Computed values

| Formula | Symmetry | Case | Functional | Remark | Result |
|---|---|---|---|---|---|
| gas-phase dissociative electron attachment e⁻ + AcOnBu → CH3CH2CH2CHOC(O)CH3 + H⁻ | - | parent molecule: butyl acetate | PBE0-D3(BJ)//ωB97X-D3(BJ) | not checked against measurements | 0 K thermochemical limit for the reaction 3.36 eV |
| Σ41 (910)[001] symmetric tilt grain boundary in bcc Mo | - | - | LAK + Landauer transport | the same calculation in r2SCAN missed its lab check; may depend on the cell's size | AR 0.399 fΩ m²; mean electron reflectivity 32.3 %; area-normalized Landauer conductance 0.8095 ×10¹⁵ S/m² |
| slab model of the orthorhombic Pca21 ZrO2 (001) surface (free-standing, 6 cation layers) | - | polar axis c, 1×2 cell, with 1 × (F⁻ added on the positive face and O replaced by F on the negative face) per 53 Å² cell | HSE06 on r²SCAN+rVV10 geometries | not checked against measurements; includes the effect of the field from its faces' net charge; rough, as the bare film leaves this phase | reaction energy per pair of surface charges added to the bare film, consuming HF and releasing H2O (negative = favorable) -1.561 eV |
| Al2Lu | Fd-3m | substitutional Al on the Lu sublattice paired with a single Lu vacancy | r2SCAN meta-GGA | not checked against measurements | migration volume ΔVm 2.5 Å3; effective attempt frequency ν* from the Vineyard formula 20 THz; modulus of the transition state's imaginary vibrational frequency 3.4 THz |
| gas-phase ion-pair formation e⁻ + TiCp(NMe2) → TiCp⁺ + NMe2⁻ + e⁻ | - | - | ωB97M-V//ωB97X-D3(BJ) | not checked against measurements | 0 K thermochemical limit for the reaction 8.62 eV |
| ordered In0.75Al0.25As | P-43m | titanium interstitial defect, an ordered alloy | DD-RSH-CAM | a lower state may be missing; this method missed its lab check on levels | emission FWHM at 300 K for electron capture in charge state +3 0.22 eV |
| interstitial H atom in a stack of orthorhombic Hf0.5Zr0.5O2 sandwiched between W(001) electrodes | - | 8.1 Å from the electrode's outer plane at interface 1, in the orthorhombic Hf0.5Zr0.5O2, 7.5×10¹³ per cm² | HSE06 hybrid DFT | one site in one model; only one void was searched; not checked against measurements | formation energy with EF at the electrode Fermi level, relative to H2 molecules 0.66 eV |
| the second intermediate in the aqueous cleavage of the Si-N bond of Si(OH)3-NHSiH3 (a cluster model of silicon nitride) by OH⁻ with N(CH3)4⁺ | - | 3 further explicit waters, etchant at 1 mol/L, its parts already together, associative path; at this point: adduct | B3LYP-D4/C-PCM | - | Si–N distance to the leaving group 2.074 Å |
| amorphous HfO2 film surface carrying 6.7 fluorine atoms per nm² | - | reaction Hf(Me2amd)* + 3 F* → Hf vacancy + HfF3(Me2amd)(g) (Me2amd = N,N'-dimethylacetamidinate) at a top Hf atom (originally bonded to 5 F and 1 O), 1.19 nm² cell | r²SCAN+rVV10 | not checked against measurements; one patch of a glass that a learned potential made; the surface is metastable, as it has a lower form | energy to desorb the etch product 4.45 eV |
| gas-phase EI fragmentation RuH(CO)3 + e⁻ → [Ru(CO)3]⁺ + H + 2e⁻ | - | - | r²SCAN-D4//ωB97X-D3(BJ) | not checked against measurements | 0 K thermochemical limit for the reaction 10.27 eV |
| the gas-phase dissociative ionization e⁻ + CoH → Co + H⁺ + 2 e⁻ | - | - | r²SCAN-D4//ωB97X-D3(BJ) | not checked against measurements; the double hybrid and the other functionals disagree | 0 K thermochemical limit for the reaction 16.22 eV |
| gas-phase dissociative electron attachment e⁻ + As(tBu) → As + tBu⁻ | - | - | ωB97M-V//ωB97X-D3(BJ) | not checked against measurements | 0 K thermochemical limit for the reaction 2.20 eV |
| hydrolytic Si–N scission mediated by aqueous H3PO4 in a Si(NH2)2F-NH2 cluster representing silicon nitride | - | 3 further explicit waters, etchant at 1 mol/L, an alternative to the lowest path found, associative path | LC-ωPBE-D3(BJ)/SMD//B3LYP-D4 | this method missed its lab check; ωB97M-V's Si-N barriers are far below those from measured etch rates | overall free-energy barrier ΔG‡ (25 °C, largest climb from the reactants or any earlier minimum) 108.0 kJ/mol |
| Pca2₁ Hf0.5Zr0.5O2 with 6.25% La on cation sites, compensated by vacancies on 1.56% of O sites | - | (001) film at +1% biaxial strain, one quasi-random Hf15Zr15La2O63 cell | DFT-LDA | not checked against measurements | mean static relative permittivity at constant strain 24.5; out-of-plane static dielectric constant at fixed strain 25.4; tr(ε∞)/3 5.29; ε11^S (static, a = long axis) 21.6; low-frequency dielectric constant along [010], clamped cell 26.5; low-frequency dielectric constant along [001], the polar axis, at constant strain 25.4 |
| gaseous AlH(CF3) | - | name: hydrido(trifluoromethyl)aluminium | ωB97M-V//ωB97X-D3(BJ) | - | Al 3p contribution to the orbital from which the electron is removed in vertical ionisation 44 %; Al 3s contribution to the orbital from which the electron is removed in vertical ionisation 28 %; H 1s contribution to the orbital from which the electron is removed in vertical ionisation 9 %; F 2p contribution to the orbital from which the electron is removed in vertical ionisation 4 %; fraction of the vertically ionized orbital outside the occupied free-atom shells 8 %; root-mean-square orbital radius r_rms of the electron removed by vertical ionization 1.7 Å |
| bare a-InGaZnO4 surface | - | N atom (bonded to 2 C and Si, and to Ga of the surface; one of 2 alike) of intact adsorbed SiH(NMe2)3, coverage 0.86 per nm² | r²SCAN ΔSCF on r²SCAN+rVV10 geometries | not checked against measurements; one small patch, and a learned potential made the glass; at best metastable, as a reacted form is lower; a bond of the surface opens | N 1s XPS chemical shift vs. gas-phase SiH[N(CH3)2]3 (N bonded to 2 C and Si) 1.29 eV; initial-state contribution to ΔEB(N 1s), referenced to the N site with one Si and 2 C neighbors in HSi[N(CH3)2]3(g) 2.81 eV; final-state (screening) part of the N 1s shift (relative to N bonded to 2 C and Si in gaseous SiH(NMe2)3) -1.52 eV |